First-principles data

[GGA-PBEsol] LaLuO3 (space group P3m1), (11-20)-oriented surface, slab thickness = 5.6 Å: average nearest-neighbor distance ⟨dNN⟩ = 2.164 Å, film thickness (nucleus to nucleus) = 4.511 Å, minimum interatomic distance = 1.995 Å
[GGA-PBEsol] ZnInGaTe4 (space group I-4): E_f = -0.3 eV/atom
[PET-MAD-S 1.6 (machine-learned potential)] In2GaSeS3 (space group P3m1) (remark: doubtful: it includes the strain energy of another functional's geometry): E_f = -0.7 eV/atom
[GGA-PBEsol] NiGe (space group Pmmn), (010)-oriented surface, slab thickness = 8.4 Å: E_vac − EF = 4.5 eV
[GGA-PBEsol] Al3Ga3As4P2 (space group Cm): V/N = 22 Å^3/atom
[LDA] NiPd (space group R-3m), (11-20)-oriented surface, slab thickness = 5.3 Å: average nearest-neighbor distance ⟨dNN⟩ = 2.438 Å, film thickness (nucleus to nucleus) = 4.027 Å, minimum interatomic distance = 2.399 Å
[r²SCAN] Mo3SeS2Te3, 2D sheet (remark: doubtful): conduction band minimum below the vacuum level = 4.1 eV
[LAK] hexagonal La2O3, V_O[0] (6-fold site), 30-site supercell: calculated largest energy gap near the Fermi level = 3.304 eV, calculated E_LUMO − E_HOMO = 0.753 eV; vs experimental value: undoped La2O3 (P-3m1): band gap 5.4 eV